Computed values

With r2SCAN meta-GGA, we obtain for a fluorine-for-oxygen substitution in quartz (silica) in P3221 (1 in 18) a ΔV_atom/V_atom of 5.593 %.

With PBE+D3(BJ), we obtain for a chlorine-for-selenium substitution (next to 3 Sc) in ScNbS2Se2 in P3m1 (25% Cl) a ΔV_atom/V_atom of 2.914 %.

With GGA-PBE, we obtain for a copper-for-iron substitution (site 3 of 3) in Fe5Co in P-3m1 (under -0.8% of biaxial strain in the (0001) plane ({111} on the underlying cubic axes), 20% Cu) (remark: doubtful) a ΔV_atom/V_atom of 4.077 %.

Calculations on an antimony-for-tin substitution in PbSnSeTe in R3m (1 in 7) with GGA-PBE (remark: doubtful: the cells may differ in a second way, such as a distortion that only some of them made, so their differences needn't come from the stated change) yield a ΔV_atom/V_atom of -1.097 %.

Calculations on Cl substituting for B (site 3 of 3) in hP12-WB2 in P63/mmc (12.5% Cl) with GGA-PBE (remark: doubtful) yield a ΔV_atom/V_atom of 26.32 %.

With GGA-PBE, we obtain for a gallium-for-zinc substitution in Li4Zn4As3P in P-43m (25% Ga) (remark: doubtful) a ΔV_atom/V_atom of 4.110 %.

Calculations on a tantalum-for-rhenium substitution in cubic rhenium trioxide (25% Ta) with r2SCAN meta-GGA (remark: doubtful) yield a ΔV_atom/V_atom of 2.596 %.

With GGA-PBE, we obtain for Nb substituting for V in Ti2VCN2 in P-3m1 (1 in 4) (remark: doubtful) a ΔV_atom/V_atom of 2.158 %.

With r2SCAN meta-GGA, we obtain for an arsenic-for-sulfur substitution in Li3NbS4 in P-43m (25% As) (remark: doubtful) a ΔV_atom/V_atom of 2.814 %.

With GGA-PBEsol, we obtain for an iodine-for-sulfur substitution in sulvanite-type copper tantalum sulfide (1 in 16) (remark: doubtful) a ΔV_atom/V_atom of 1.673 %.